{"formula": "pristine Ru(0001)", "case": "surface Ru atom (bonded to 9 Ru, and to S of the adsorbate; 0.1 Å above the adsorbate-free surface's top heavy atom) beside intact adsorbed SO2, coverage 0.99 per nm²", "xc": "PBEsol ΔSCF on r2SCAN+rVV10 geometries", "core-level Ru 3d5/2 binding energy (from the Fermi level, calibrated to one measured line) [eV]": 279.60, "core-level Ru 3d5/2 binding-energy shift (relative to the substrate's own line) [eV]": -0.39}
{"formula": "clean RuAl(110)", "case": "surface Ru atom (bonded to H, 6 Al and 4 Ru, and to 2 B of the adsorbate; 0.2 Å above the adsorbate-free surface's top heavy atom) beside reacted B2H6 (split into B2H4 (on Ru) and 2 × H (on Ru)), coverage 1.00 per nm²", "xc": "PBEsol ΔSCF on r2SCAN+rVV10 geometries", "remark": "its lab check passed, but had no case like this; its calibration, in a metal, may not carry over; other products may be lower", "core-level Ru 3d5/2 binding energy (from the Fermi level, calibrated to one measured line) [eV]": 279.25}